- diamond (C), substitutional In dopant, total magnetic moment 1 μB for q = 0 and 0 μB for q = -1: DD-r2SCAN (remark: such values missed their lab check) relaxation energy (charge 0, from the geometry of charge -1) 0.18 eV, Huang Rhys factor (charge 0, from the geometry of charge -1) 2.3, effective phonon energy (charge 0, along the 0/-1 configuration coordinate) 80 meV, relaxation energy (charge -1, from the geometry of charge 0) 0.19 eV, Huang Rhys factor (charge -1, from the geometry of charge 0) 2.3, effective phonon energy (charge -1, along the 0/-1 configuration coordinate) 86 meV
- isolated Al adatom on Ru(0001) under 3% biaxial compressive strain: transition-state theory on PBEsol with r2SCAN+rVV10's prefactor (remark: not checked against measurements) rate per path of hopping in the easiest direction (25 °C) 2.1e+10 s⁻¹, rate per path of hopping in the easiest direction (100 °C) 6e+10 s⁻¹
- reaction SiH3N(CH3)2* → SiH2N(CH3)2* + H* on Si-terminated PtSi(011) (axes b < a < c) precovered with 3.8 PF3 per nm², supercell area of 1.58 nm²: harmonic transition-state theory on RPBE//rev-vdW-DF2 (remark: counts from the reactant's rearranged layer; any barrier to entering the layer is left out; may be too fast, as any rise to the separated fragments isn't counted) log10 of the reaction probability per collision from the gas (300 °C, if the layer doesn't block it) -17.9
- wurtzite ZnO [P6₃mc, no. 186], P substituting for O, total magnetic moment 1 μB for q = +2 and 0 μB for q = +1: HSE06 (remark: one charge is never the lowest (negative U); such values missed their lab check) emission width at 0 K (electron capture at charge +2) 0.35 eV
- Zr(CH₃O) adsorbate on D0₂₃-type ZrAl₃(110), Al termination: rev-vdW-DF2 shortest bond from adsorbate Zr to surface Al 2.81 Å, C-H bond length within the adsorbate 1.10 Å, Zr-O bond length within the adsorbate 1.92 Å, C-O bond length within the adsorbate 1.41 Å
- free-standing (001) slab of antipolar orthorhombic (Pbca) Hf₀.₅Zr₀.₅O₂ with 6 cation layers, indexing basis (a, b, c) = (10.0, 5.2, 5.1) Å, interleaved Hf and Zr planes, ε∥ = +1.5% (biaxial), both faces bare: r2SCAN+rVV10 (remark: not checked against measurements; it may have no barrier to the lower form; only metastable) surface stress along the cell's 5.32 Å edge (positive if tensile) 0.20 N/m, surface stress perpendicular to the cell's 5.32 Å edge (positive if tensile) -3.23 N/m, magnitude of the shear surface stress along the cell's 5.32 Å edge 0.01 N/m
- clean Si(111)(2×2), adatom–rest-atom model, O atom (bonded to C, and to Si of the surface) of intact adsorbed acetic acid, adsorbate coverage of 0.65 per nm²: r2SCAN+rVV10 (remark: the real surface's full reconstruction is left out; at best metastable, as a reacted form is lower; a bond of the surface opens) bond length O-C 1.43 Å, bond length O-Si (to the surface) 1.66 Å, height above the adsorbate-free surface's top heavy atom 1.0 Å
- Al₃Ru₂ [I4/mmm, no. 139], Na solute, rich limits from the elemental reference phases or the onset of spontaneous vacancy formation, neglecting secondary compound phases: r²SCAN (remark: this method missed its lab check; this route is in doubt) equilibrium activation energy of diffusion by Ru vacancies, from its most stable site (Ru-rich) 6.40 eV, equilibrium activation energy of diffusion by Al vacancies, from its most stable site (Ru-rich) 3.05 eV, equilibrium activation energy of diffusion by Ru vacancies, from its most stable site (Al-rich) 3.37 eV, equilibrium activation energy of diffusion by Al vacancies, from its most stable site (Al-rich) 6.40 eV
- clean m-ZrO₂(-111), C atom (bonded to 2 H and 2 C) of intact adsorbed EtCOOH, adsorbate coverage of 0.75 per nm²: PBEsol ΔSCF on r2SCAN+rVV10 geometries (remark: its lab check passed, but had no case like this; at best metastable, as a reacted form is lower; a bond of the surface opens) core-level C 1s binding energy (from the vacuum level of the adsorbate-free surface, calibrated to one measured line) 289.97 eV
- amorphous InGaZnO4 with 6.9 OH per nm², band of the O-H stretch of weakly hydrogen-bonded OH bonded to Ga and In (one mode per cell) at the reacting site after the step O-H* + O-SiMe2(NMe2)* → (O)2SiMe2* + HNMe2 (earlier: SiMe2(NMe2)2 binds at O-H and loses NMe2 as HNMe2), 1.2 nm² cell: PBEsol (remark: such values missed their lab check in r2SCAN+rVV10; one small patch, and a learned potential made the glass; the product may have lower forms) harmonic wavenumber 3548 cm-1
- reaction Ti(cyclo[CCHCHCHCH])* → Ti* + cyclo[CCHCHCHCH]* on Si/Ti-terminated C54-TiSi2(131) (axes a < b < c): optB88-vdW//rev-vdW-DF2 (remark: the same calculation in rev-vdW-DF2 missed its lab check; DFT didn't follow the whole path) activation barrier from the adsorbed reactant 1.77 eV
- F-43m InSb host with tellurium incorporated at 3.12% of the antimony lattice positions (4.5×10²⁰ cm⁻³), periodically arranged neutral impurities, cell dimensions from r2SCAN+rVV10 for the undoped crystal, no spin-orbit interaction: LAK on r2SCAN geometries (remark: the same calculation in HSE06 missed its lab check; the sampled k-points may miss some valleys) Fermi level above the valence band edge 1.204 eV, rise of the absorption edge 0.934 eV, optical effective mass of the electrons 0.190 m_e, unscreened plasma energy 1.81 eV